Simulation summary

cubic MnPd2In (Fm-3m), (1 1 0)-oriented surface, 8.9 Å thin film; HSE06 hybrid DFT (remark: doubtful: it includes the strain energy of another functional's geometry); γ_surf 1.13 J m-2